Calculated properties

Task: estimate the DFT (LDA) result for HfTi3Ge2Si6 (P2) (at 6 GPa).
Answer: density of states within about 0.4 eV of the Fermi energy 0.351 states/eV per atom

Q: What does DFT-r2SCAN give for trigonal Mo4Cr4CN7 (P3m1, No. 156) ((0001)-plane biaxial strain: +2%, cell clamped out of plane) (remark: doubtful)?
A: The density of states within about 0.4 eV of the Fermi energy is 0.606 states/eV per atom.

Q: What does DFT-PBE give for Sr3CrN3 (P63/m) (at 10 GPa)?
A: The density of states within about 0.4 eV of the Fermi energy is 0.312 states/eV per atom.

Task: estimate the DFT-PBEsol result for trigonal NbSnTe4 (P-3m1, No. 164).
Answer: density of states within about 0.4 eV of the Fermi energy 0.621 states/eV per atom

Task: estimate the DFT-PBE result for NbWCN (Cm).
Answer: density of states within about 0.4 eV of the Fermi energy 0.136 states/eV per atom

Task: estimate the DFT-r2SCAN result for orthorhombic Pb3HfNb2O9 (Cmmm, No. 65) (biaxially strained by -1.2% in the (001) plane).
Answer: density of states within about 0.4 eV of the Fermi energy 0.299 states/eV per atom and average in-plane stress (σ_xx + σ_yy)/2 (tensile > 0) -4.969 GPa

Task: estimate the DFT-PBEsol result for hexagonal Pt6Au5Zn (P-6m2, No. 187) (biaxially strained by -1.6% in the (10-10) plane).
Answer: density of states within about 0.4 eV of the Fermi energy 0.541 states/eV per atom, strain energy E_s 8.546 meV atom⁻¹ and average in-plane stress (σ_xx + σ_yy)/2 (tensile > 0) -5.617 GPa

Q: What does DFT-PBE give for VW2N3 (R32) (R32 order with 58% unlike pairs)?
A: The density of states within about 0.4 eV of the Fermi energy is 0.484 states/eV per atom.

Task: estimate the DFT-PBE result for orthorhombic ReMoO6 (Cmmm, No. 65) (biaxially strained by -0.75% in the (100) plane) (remark: doubtful).
Answer: density of states within about 0.4 eV of the Fermi energy 0.221 states/eV per atom and strain energy E_s 2.420 meV atom⁻¹

Task: estimate the rSCAN result for monoclinic ZrTiN2 (P2/m, No. 10).
Answer: density of states within about 0.4 eV of the Fermi energy 0.385 states/eV per atom

Task: estimate the DFT-PBE result for Ag2CoSnO4 (C2/m) (no spin).
Answer: density of states within about 0.4 eV of the Fermi energy 0.287 states/eV per atom and ΔE vs. the FM-initialized calculation 52.51 meV per Co atom

Task: estimate the DFT-r2SCAN result for orthorhombic Au4In7Sb (Amm2, No. 38) (+3% uniaxial deformation along [010]).
Answer: density of states within about 0.4 eV of the Fermi energy 0.321 states/eV per atom, strain energy E_s 4.006 meV atom⁻¹ and uniaxial stress σ (positive in tension) 1.670 GPa

Q: What does DFT (LDA) give for trigonal MoTiS4 (P-3m1, No. 164)?
A: The density of states within about 0.4 eV of the Fermi energy is 0.228 states/eV per atom.

Task: estimate the rVV10 result for trigonal PbSiCSn (P3m1, No. 156).
Answer: density of states within about 0.4 eV of the Fermi energy 0.364 states/eV per atom

Q: What does rev-vdW-DF2 give for CrSe2 (Pa-3)?
A: The density of states within about 0.4 eV of the Fermi energy is 0.387 states/eV per atom, the spin polarization near the Fermi level is -21.25 %, the largest local magnetic moment (spin contribution) is 2.448 μ_B and the total energy relative to the octahedrally coordinated 1T polytype is 58.22 meV atom⁻¹.

Task: estimate the DFT-PBE result for tetragonal HfNbZr2O8 (I-42m, No. 121) (remark: doubtful).
Answer: density of states within about 0.4 eV of the Fermi energy 0.339 states/eV per atom